a-InGaZnO$_{4}$ (cooling rate 270 K/ps), O atom (of a hydroxyl; neighbours In at 2.10 Å (which has 6 O), In at 2.13 Å (5 O); H at 0.977 Å; 0.98 Å from the defect) at an O vacancy holding two H (charge +2; as one H on metal and a hydroxyl; the missing O was bonded to 3 Zn; nearest metals Zn at 1.8 Å, Zn at 2.2 Å, Zn at 2.5 Å, Zn at 3.2 Å and In at 3.7 Å) by r²SCAN ΔSCF (remark: a learned potential made the glass; without the cell's charged background, about 0.2 eV higher per unit of positive charge) => oxygen 1s core-level binding energy minus its mean value in the film without defects 1.52 eV
dried amorphous SiO2, with strained, exposed Si and 1.4 free OH per nm², O atom (in C5HF6O2; bonded to C) of reacted hexafluoroacetylacetone (enol) (split into C5HF6O2 (on Si) and H (on O)), coverage 0.69 per nm² by r²SCAN ΔSCF on r²SCAN+rVV10 geometries (remark: not checked against measurements; one small patch, and a learned potential made the glass; the surface is metastable, as it has a lower form; other products may be lower) => core-level O 1s binding-energy shift (relative to O bonded to C in gaseous Hhfac) -1.05 eV, initial-state part of the O 1s shift (relative to O bonded to C in gaseous Hhfac) -0.33 eV, final-state (screening) part of the O 1s shift (relative to O bonded to C in gaseous Hhfac) -0.72 eV
bilayer of a-La$_{2}$O$_{3}$ on top of a-SiO$_{2}$, O atom (bonded to 4 La at 2.31 to 2.96 Å; 5.3 Å into the amorphous La2O3 from the interface) in a stack by PBEsol ΔSCF on HSE06 geometries (remark: atoms' shifts narrowly missed their lab check; one small model of the interface) => O 1s binding energy shift relative to the average inside the amorphous La$_{2}$O$_{3}$ -0.16 eV, initial-state O 1s core-level shift with respect to the average line position inside the a-La$_{2}$O$_{3}$ -0.09 eV, final-state contribution to the O 1s core-level shift relative to the mean line inside the amorphous La$_{2}$O$_{3}$ -0.07 eV
amorphous Y2O3 on amorphous SiO2, O atom (bonded to 2 Si at 1.62 to 1.64 Å with an angle of 130°; 5.7 Å into the amorphous SiO2 from the interface) in a stack by r²SCAN ΔSCF on HSE06 geometries (remark: atoms' shifts narrowly missed their lab check; one small model of the interface; includes this model's interface dipole) => O 1s binding energy shift relative to the average inside the amorphous Y$_{2}$O$_{3}$ 3.37 eV